{"formula": "Tl2CdGeTe4", "sg": "I-42m, no. 121", "xc": "r2SCAN+rVV10", "energy separation to the next conduction band at the CBM [eV]": 1.86, "smallest energy separation to the next band among states near the valence band maximum [eV]": 0.51, "mh* along the lightest direction [m_e]": 0.33, "mh* along the heaviest direction [m_e]": 1.91, "splitting between the spin-up and spin-down valence band maxima [eV]": 0.00, "separation ΔE between the top valence band and the next lower band at the hole band edge [eV]": 0.57}
{"formula": "ordered MgGe0.5Si0.5N2", "sg": "Pc, no. 7", "xc": "r²SCAN", "energy separation to the next conduction band at the CBM [eV]": 2.01, "smallest energy separation to the next band among states near the valence band maximum [eV]": 0.04, "mh* along the lightest direction [m_e]": 1.08, "mh* along the heaviest direction [m_e]": 3.82, "splitting between the spin-up and spin-down valence band maxima [eV]": 0.00, "separation ΔE between the top valence band and the next lower band at the hole band edge [eV]": 0.10}
{"formula": "Y2MoTe3O12", "sg": "Pnma, no. 62", "xc": "r2SCAN+rVV10", "energy separation to the next conduction band at the CBM [eV]": 0.02, "smallest energy separation to the next band among states near the valence band maximum [eV]": 0.00, "mh* along the lightest direction [m_e]": 1.46, "mh* along the heaviest direction [m_e]": 13.67, "splitting between the spin-up and spin-down valence band maxima [eV]": 0.00, "separation ΔE between the top valence band and the next lower band at the hole band edge [eV]": 0.04}
{"formula": "ScWN3", "sg": "R3c", "xc": "r²SCAN", "energy separation to the next conduction band at the CBM [eV]": 0.41, "smallest energy separation to the next band among states near the valence band maximum [eV]": 0.00, "mh* along the lightest direction [m_e]": 1.70, "mh* along the heaviest direction [m_e]": 1.84, "splitting between the spin-up and spin-down valence band maxima [eV]": 0.00, "separation ΔE between the top valence band and the next lower band at the hole band edge [eV]": 0.15}
{"formula": "Cs2AgSbBr6 double perovskite", "sg": "Fm-3m", "xc": "r2SCAN+rVV10", "energy separation to the next conduction band at the CBM [eV]": 2.39, "smallest energy separation to the next band among states near the valence band maximum [eV]": 1.08, "mh* along the lightest direction [m_e]": 0.36, "mh* along the heaviest direction [m_e]": 0.36, "splitting between the spin-up and spin-down valence band maxima [eV]": 0.00, "separation ΔE between the top valence band and the next lower band at the hole band edge [eV]": 1.18}
{"formula": "PbSn3O8", "sg": "P3221, no. 154", "xc": "r²SCAN", "energy separation to the next conduction band at the CBM [eV]": 1.34, "smallest energy separation to the next band among states near the valence band maximum [eV]": 0.01, "mh* along the lightest direction [m_e]": 1.64, "splitting between the spin-up and spin-down valence band maxima [eV]": 0.00, "separation ΔE between the top valence band and the next lower band at the hole band edge [eV]": 0.08}
{"formula": "La3InTe6", "sg": "Cmc21", "xc": "r2SCAN+rVV10", "energy separation to the next conduction band at the CBM [eV]": 0.35, "smallest energy separation to the next band among states near the valence band maximum [eV]": 0.13, "mh* along the lightest direction [m_e]": 0.23, "mh* along the heaviest direction [m_e]": 7.58, "splitting between the spin-up and spin-down valence band maxima [eV]": 0.00, "separation ΔE between the top valence band and the next lower band at the hole band edge [eV]": 0.24}
{"formula": "SrAu2GeSe4", "sg": "I222, no. 23", "xc": "r²SCAN", "energy separation to the next conduction band at the CBM [eV]": 1.61, "smallest energy separation to the next band among states near the valence band maximum [eV]": 0.77, "mh* along the lightest direction [m_e]": 0.37, "mh* along the heaviest direction [m_e]": 2.17, "splitting between the spin-up and spin-down valence band maxima [eV]": 0.00, "separation ΔE between the top valence band and the next lower band at the hole band edge [eV]": 0.86}
{"formula": "Li2TeCl6", "sg": "P-31m, no. 162", "xc": "r2SCAN+rVV10", "energy separation to the next conduction band at the CBM [eV]": 0.27, "smallest energy separation to the next band among states near the valence band maximum [eV]": 1.09, "mh* along the lightest direction [m_e]": 1.17, "mh* along the heaviest direction [m_e]": 2.35, "splitting between the spin-up and spin-down valence band maxima [eV]": 0.00, "separation ΔE between the top valence band and the next lower band at the hole band edge [eV]": 1.21}
{"formula": "CaSc2O4", "sg": "Pnma, no. 62", "xc": "r2SCAN+rVV10", "energy separation to the next conduction band at the CBM [eV]": 0.52, "smallest energy separation to the next band among states near the valence band maximum [eV]": 0.00, "mh* along the lightest direction [m_e]": 1.42, "mh* along the heaviest direction [m_e]": 4.68, "splitting between the spin-up and spin-down valence band maxima [eV]": 0.00, "separation ΔE between the top valence band and the next lower band at the hole band edge [eV]": 0.10}
{"formula": "BaCdGeSe4", "sg": "Ama2", "xc": "r2SCAN+rVV10", "energy separation to the next conduction band at the CBM [eV]": 0.93, "smallest energy separation to the next band among states near the valence band maximum [eV]": 0.03, "mh* along the lightest direction [m_e]": 0.63, "mh* along the heaviest direction [m_e]": 1.26, "splitting between the spin-up and spin-down valence band maxima [eV]": 0.00, "separation ΔE between the top valence band and the next lower band at the hole band edge [eV]": 0.13}
{"formula": "orthorhombic SrPbO3", "sg": "Pnma, no. 62", "xc": "r²SCAN", "energy separation to the next conduction band at the CBM [eV]": 2.31, "smallest energy separation to the next band among states near the valence band maximum [eV]": 0.00, "mh* along the lightest direction [m_e]": 0.89, "mh* along the heaviest direction [m_e]": 1.80, "splitting between the spin-up and spin-down valence band maxima [eV]": 0.00, "separation ΔE between the top valence band and the next lower band at the hole band edge [eV]": 0.07}
{"formula": "PbSc2Se4", "sg": "Pnma, no. 62", "xc": "r2SCAN+rVV10", "energy separation to the next conduction band at the CBM [eV]": 0.00, "smallest energy separation to the next band among states near the valence band maximum [eV]": 0.00, "mh* along the lightest direction [m_e]": 0.61, "mh* along the heaviest direction [m_e]": 1.84, "splitting between the spin-up and spin-down valence band maxima [eV]": 0.00, "separation ΔE between the top valence band and the next lower band at the hole band edge [eV]": 0.17}
{"formula": "InSb3Se6", "sg": "P21/m, no. 11", "xc": "r2SCAN+rVV10", "energy separation to the next conduction band at the CBM [eV]": 0.44, "smallest energy separation to the next band among states near the valence band maximum [eV]": 0.05, "mh* along the lightest direction [m_e]": 1.07, "mh* along the heaviest direction [m_e]": 4.07, "splitting between the spin-up and spin-down valence band maxima [eV]": 0.00, "separation ΔE between the top valence band and the next lower band at the hole band edge [eV]": 0.30}